Simulation summary

## ScAlN2 in No. 123
DFT-PBE results
energy of formation: -1.37 eV per atom

## pyrite IrO2
DFT (LDA) results
density of states within about 0.4 eV of the Fermi level: 0.600 states/eV per atom
shear modulus (Hill average): 161.8 GPa
Young's modulus (Hill average): 420.9 GPa
elastic constant C11: 531.0 GPa
elastic constant C12: 263.2 GPa
elastic constant C44: 183.6 GPa

## Pb2ZrTiO6 in P4mm, +2.4% biaxial strain in the (001) plane, other dimensions held
DFT-HSE06 results
calculated smallest direct gap: 3.402 eV

## Hf2TiSe6, sheet
DFT-r2SCAN results
ionization potential: 5.74 eV

## Fe2Si3 in No. 116, +2.25% equibiaxial strain in (001), other strain components zero
DFT-PBEsol results
mean in-plane stress, positive in tension: 10.33 GPa

## WMn in No. 65
DFT-PBE results
density of states within about 0.2 eV of the Fermi level: 0.854 states/eV per atom
mean Fermi velocity: 4.565 10⁵ m/s
spin polarisation near the Fermi level: 38.16 %
largest spin moment on one atom: 1.452 μB

## TaNbAs2 in No. 25
DFT-r2SCAN results
density of states within about 0.2 eV of the Fermi level: 0.162 states/eV per atom

## FeTi2S4 in No. 12, +2% biaxial strain parallel to (001)
SevenNet-0 (machine-learned potential) results
volume: 16.3 Å³ per atom

## Ga3Al3N5P in No. 156
DFT-PBEsol results
density of states within about 0.4 eV of the Fermi level: 0.058 states/eV per atom

## MgCdGa2Al2O8 in Imm2, +2% uniaxial strain along [100], other dimensions held
DFT-PBEsol results
energy relative to the unstrained cell: 3.440 meV/atom
uniaxial stress, positive in tension: 5.563 GPa

## In2Ga2P3Sb in No. 156
rev-vdW-DF2 results
remark: doubtful
density of states within about 0.2 eV of the Fermi level: 0.107 states/eV per atom

## Sc2InAlN4 in No. 166, -1% axial strain in the [0001] direction
SCAN results
calculated smallest direct gap: 2.613 eV